Computed values

| crystal | space group | system | method | computed E_gap [eV] |
|---|---|---|---|---|
| PbMgBr2I2 | Pmm2, No. 25 | on the lattice of CdMgBr2I2 | HSE06@PBE | 2.74 |
| GaAlNP | Pmm2, No. 25 | +0.75% uniaxial strain along [100] | LAK | 0.42 |
| SnHfO3 | R-3 | +3% biaxial strain in the (0001) plane | HSE06 | 3.27 |
| ZnMn2Se4 | Fd-3m, No. 227 | +2.4% biaxial strain in the (001) plane | PBE | 0.00 |